[PET-OMAD-S (machine-learned potential)] HfCuIr2Co2Al2 (space group #115), (001) in-plane biaxial strain of +3%: strain energy = 15.64 meV/atom, ⟨σ∥⟩ (tension positive) = 6.691 GPa
[optB88-vdW] Mg6SnSiNF (space group #216), [111] axis strained uniaxially by -2.4%: strain energy = 3.595 meV/atom, uniaxial tensile stress (negative in compression) = -2.532 GPa
[PET-OMat-S (machine-learned potential)] Ba2BiTaO6 (space group #148), [11-20] axis strained uniaxially by -0.8% (remark: doubtful: the cells may differ in a second way, such as a distortion that only some of them made, so their differences needn't come from the stated change): strain energy = -0.666 meV/atom, uniaxial tensile stress (negative in compression) = 0.136 GPa
[GGA-PBEsol] UAu2 (space group #65), ε_biax = +3% in the (001) plane, all other strains zero (remark: doubtful): strain energy = 38.02 meV/atom
[r²SCAN] Li2Ba2BiSb (space group #74), (001) in-plane biaxial strain of -2%: strain energy = 5.465 meV/atom, ⟨σ∥⟩ (tension positive) = -1.304 GPa
[EAM (force field)] Al4Ni3Ag (space group P-4m2), -0.8% uniaxial strain along [001]: strain energy = 0.181 meV/atom, uniaxial tensile stress (negative in compression) = -0.467 GPa
[PET-MAD-S 1.6 (machine-learned potential)] CoSb2-type IrN2, (100) in-plane biaxial strain of -1.5%: strain energy = 10.73 meV/atom, ⟨σ∥⟩ (tension positive) = -12.68 GPa
[HSE] AlGaTe2 (space group P4/nmm), -0.5% biaxial strain in the (001) plane: strain energy = 0.335 meV/atom, ⟨σ∥⟩ (tension positive) = -0.608 GPa